Computed values

| Formula | Symmetry | System | Method | Remark | Largest shift of a host atom [Å] |
|---|---|---|---|---|---|
| CW | R3m | neutral C interstitial (C(i)), calculated in a cell of 28 atoms | rev-vdW-DF2 | doubtful: the result may have an error that comes from the set-up or the analysis | 1.264 |
| NbMoS4 | P-6m2 | neutral O interstitial, 24-atom cell | PBE+D3(BJ) | - | 1.119 |
| PdSSe | P21/c | neutral Se-on-S antisite defect (Se(S)), calculated in a cell of 24 atoms | DFT-PBEsol | - | 0.068 |
| B27 SiTi | - | neutral interstitial B atom (B(i)), calculated in a cell of 32 atoms | DFT-PBE | - | 0.232 |
| corundum-type O3Rh2 | - | neutral O interstitial (O(i)), calculated in a cell of 40 atoms | DFT-r2SCAN | - | 0.728 |
| beta-MoB | Cmcm | neutral O interstitial, 28-atom cell | DFT-PBEsol | - | 0.287 |
| CHfN2Zr2 | P3m1 | neutral interstitial H atom (H(i)), calculated in a cell of 24 atoms | DFT-r2SCAN | - | 0.102 |
| C2LaRu3 | P6/mmm | neutral interstitial O atom (O(i)), calculated in a cell of 36 atoms | DFT-PBE | - | 0.693 |
| CaCuF4 | I4/mcm | neutral F vacancy, 24-atom cell | DFT-PBE | - | 0.366 |
| Al2BrClSe2 | Pmm2 | neutral interstitial Li atom (Li(i)), biaxial ε_∥ = -1.2%, (001) plane in the ordered lattice's basis, cell size 24 atoms | PBE+D3(BJ) | - | 0.085 |
| Si2CGe | P3m1 | neutral Cu interstitial, 32-atom cell | DFT-PBEsol | - | 0.673 |
| ordered AlAs0.5P0.5 | P-4m2 | neutral interstitial Li atom (Li(i)), calculated in a cell of 64 atoms | DFT (LDA) | - | 0.077 |
| Cd5S2SeTe2 | Cm | neutral Li interstitial, 30-atom cell | DFT-r2SCAN | - | 0.186 |
| GeHfO8Sn2 | Cmm2 | neutral interstitial H atom (H(i)), calculated in a cell of 24 atoms | DFT-PBE | - | 0.318 |
| Ge5SiN8 | I-4 | neutral Cu interstitial, 28-atom cell | DFT-PBEsol | - | 0.547 |
| ordered Ge0.4Si0.6 | R-3m | neutral interstitial H atom (H(i)), calculated in a cell of 30 atoms | DFT-PBEsol | - | 0.454 |
| Al3Pt2 | P-3m1 | neutral interstitial O atom (O(i)), calculated in a cell of 30 atoms | DFT-PBEsol | - | 0.289 |
| face-centered cubic Mg | - | neutral interstitial H atom (H(i)), calculated in a cell of 36 atoms | DFT-PBEsol | - | 0.044 |
| gamma-CuTi | P4/nmm | neutral Ti vacancy (V(Ti)), calculated in a cell of 32 atoms | DFT-PBE | - | 0.234 |
| NiAs-type CuSn | - | neutral interstitial O atom (O(i)), calculated in a cell of 32 atoms | DFT-PBEsol | - | 0.378 |
| pyrochlore La2Ti2O7 | Fd-3m | neutral Li interstitial, 44-atom cell | DFT-r2SCAN | - | 0.169 |
| ordered Zr0.5Hf0.5O2 | P-4m2 | neutral O vacancy (V(O)) (next to 2 Hf), +1% biaxial strain in the (001) plane, 24-atom supercell | DFT-PBEsol | - | 0.076 |
| fluorite-type LaH2 | Fm-3m | neutral H interstitial, 48-atom cell | DFT-r2SCAN | - | 0.052 |
| HfS6SnZr | P3m1 | neutral Sn interstitial (Sn(i)), calculated in a cell of 36 atoms | PBE+D3(BJ) | - | 2.807 |